First-principles data

| formula | space group | functional | result |
|---|---|---|---|
| NaSbZr | P4/nmm | DFT (r2SCAN) | mass per unit volume 4.78 g/cm^3; E_hull (compound itself excluded from the hull) 158 meV/atom; energy of cohesion 3.65 eV per atom; electronic density of states at the Fermi level N(EF) 0.52 per eV per atom |
| O5Sc2Ti | Cmcm | DFT (r2SCAN) | elastic shear modulus 70 GPa; modulus of elasticity 185 GPa |
| CaMn2N2 | P-3m1 | hybrid DFT (HSE06) | calculated minimum direct band gap 1.37 eV |
| Ru5Si3 | P4/mmm | DFT (r2SCAN) | net spin moment 0.0 μ_B/atom |